DFT results

At the r2SCAN+rVV10 level, Bi2 Te1 [P$\bar{3}$m1, No. 164] shows a nearest neighbours (Bi–Bi) of 3.05 Å and a nearest neighbours (Bi–Te) of 3.08 Å.
According to DFT (r2SCAN), Y2RuZn4 [P4/nmm] has a nearest neighbours (Zn–Zn) of 2.50 Å, a nearest neighbours (Y–Ru) of 2.64 Å and a nearest neighbours (Y–Zn) of 2.96 Å.
According to DFT (r2SCAN), Ir5 Pd1 W2 [Amm2, No. 38] has a nearest neighbours (Ir–Ir) of 2.70 Å, a nearest neighbours (W–Ir) of 2.70 Å and a nearest neighbours (W–Pd) of 2.72 Å.
At the DFT (r2SCAN) level, TiV3 [Cmcm] shows a nearest neighbours (V–V) of 2.62 Å and a nearest neighbours (Ti–V) of 2.64 Å.